{"formula": "MnSbS2Cl", "sg": "C2/m", "xc": "r2SCAN shifted to the HSE06 gap", "calculated onset above band gap [eV]": 0.47, "onset of direct absorption at 10 per μm [eV]": 3.02, "direct absorption at 589 nm [per μm]": 0.00, "efficiency of an ideal solar cell 0.5 μm thick by direct absorption [%]": 7.2}
{"formula": "calcium magnesium plutonium oxide Ca2MgPuO6", "sg": "P2_1/c", "xc": "r2SCAN shifted to the HSE06 gap", "calculated onset above band gap [eV]": 0.14, "onset of direct absorption at 10 per μm [eV]": 4.24, "direct absorption at 589 nm [per μm]": 0.00, "efficiency of an ideal solar cell 0.5 μm thick by direct absorption [%]": 5.8}
{"formula": "potassium gold neptunium sulfide KAuNpS3", "sg": "Cmcm", "xc": "r2SCAN+rVV10 shifted to the HSE06 gap", "calculated onset above band gap [eV]": 0.05, "onset of direct absorption at 10 per μm [eV]": 2.30, "direct absorption at 589 nm [per μm]": 2.0, "efficiency of an ideal solar cell 0.5 μm thick by direct absorption [%]": 20.7}
{"formula": "rubidium sodium magnesium phosphide RbNaMg2P2", "sg": "P4mm", "xc": "r2SCAN+rVV10 shifted to the HSE06 gap", "calculated onset above band gap [eV]": 0.09, "onset of direct absorption at 10 per μm [eV]": 2.97, "direct absorption at 589 nm [per μm]": 1.7, "efficiency of an ideal solar cell 0.5 μm thick by direct absorption [%]": 20.0}
{"formula": "MgCoTeO6", "sg": "P-31c", "xc": "r2SCAN+U shifted to the HSE06 gap", "calculated onset above band gap [eV]": 0.01, "onset of direct absorption at 10 per μm [eV]": 2.82, "direct absorption at 589 nm [per μm]": 0.00, "efficiency of an ideal solar cell 0.5 μm thick by direct absorption [%]": 9.1}
{"formula": "BaTe3S6", "sg": "Cmc2_1", "xc": "r2SCAN+rVV10 shifted to the HSE06 gap", "calculated onset above band gap [eV]": 0.39, "onset of direct absorption at 10 per μm [eV]": 1.83, "direct absorption at 589 nm [per μm]": 19, "efficiency of an ideal solar cell 0.5 μm thick by direct absorption [%]": 23.4}
{"formula": "Mn2(CO3)3", "sg": "P1", "xc": "r2SCAN+U shifted to the HSE06 gap", "calculated onset above band gap [eV]": 0.03, "onset of direct absorption at 10 per μm [eV]": 2.45, "direct absorption at 589 nm [per μm]": 0.00, "efficiency of an ideal solar cell 0.5 μm thick by direct absorption [%]": 14.0}
{"formula": "Al2Se3 (aluminum selenide)", "sg": "Imm2", "xc": "r2SCAN+rVV10 shifted to the HSE06 gap", "calculated onset above band gap [eV]": 0.85, "onset of direct absorption at 10 per μm [eV]": 4.47, "direct absorption at 589 nm [per μm]": 0.00, "efficiency of an ideal solar cell 0.5 μm thick by direct absorption [%]": 3.7}
{"formula": "CrPSe2S2", "sg": "C2/m", "xc": "r2SCAN+rVV10 shifted to the HSE06 gap", "calculated onset above band gap [eV]": 0.51, "onset of direct absorption at 10 per μm [eV]": 2.40, "direct absorption at 589 nm [per μm]": 5.9, "efficiency of an ideal solar cell 0.5 μm thick by direct absorption [%]": 19.2}
{"formula": "(NH4)2ReI6", "sg": "P4/mnc", "xc": "r2SCAN+rVV10 shifted to the HSE06 gap", "calculated onset above band gap [eV]": 0.08, "onset of direct absorption at 10 per μm [eV]": 2.54, "direct absorption at 589 nm [per μm]": 0.00, "efficiency of an ideal solar cell 0.5 μm thick by direct absorption [%]": 16.9}
{"formula": "potassium strontium osmium oxide KSrOsO4", "sg": "I4mm", "xc": "r2SCAN shifted to the HSE06 gap", "calculated onset above band gap [eV]": 0.54, "onset of direct absorption at 10 per μm [eV]": 2.75, "direct absorption at 589 nm [per μm]": 0.00, "efficiency of an ideal solar cell 0.5 μm thick by direct absorption [%]": 8.4}
{"formula": "Ba2SmMoO6", "sg": "P-1", "xc": "r2SCAN+U shifted to the HSE06 gap", "remark": "4f levels left out", "calculated onset above band gap [eV]": 1.83, "onset of direct absorption at 10 per μm [eV]": 3.12, "direct absorption at 589 nm [per μm]": 0.48, "efficiency of an ideal solar cell 0.5 μm thick by direct absorption [%]": 11.5}
{"formula": "calcium chromium nitride Ca5CrN5", "sg": "Pbcm", "xc": "r2SCAN shifted to the HSE06 gap", "calculated onset above band gap [eV]": 0.05, "onset of direct absorption at 10 per μm [eV]": 1.77, "direct absorption at 589 nm [per μm]": 13, "efficiency of an ideal solar cell 0.5 μm thick by direct absorption [%]": 26.7}
{"formula": "KAuZrTe3", "sg": "P21/m", "xc": "r2SCAN shifted to the HSE06 gap + spin-orbit coupling", "calculated onset above band gap [eV]": 0.32, "onset of direct absorption at 10 per μm [eV]": 1.66, "direct absorption at 589 nm [per μm]": 16, "efficiency of an ideal solar cell 0.5 μm thick by direct absorption [%]": 5.4}
{"formula": "silver mercury gold chloride Ag2HgAuCl6", "sg": "P1", "xc": "r2SCAN+rVV10 shifted to the HSE06 gap", "calculated onset above band gap [eV]": 0.06, "onset of direct absorption at 10 per μm [eV]": 1.60, "direct absorption at 589 nm [per μm]": 9.3, "efficiency of an ideal solar cell 0.5 μm thick by direct absorption [%]": 22.4}
{"formula": "Rb3K2OsO6", "sg": "C2/m", "xc": "r2SCAN shifted to the HSE06 gap", "calculated onset above band gap [eV]": 0.05, "onset of direct absorption at 10 per μm [eV]": 1.44, "direct absorption at 589 nm [per μm]": 0.00, "efficiency of an ideal solar cell 0.5 μm thick by direct absorption [%]": 13.9}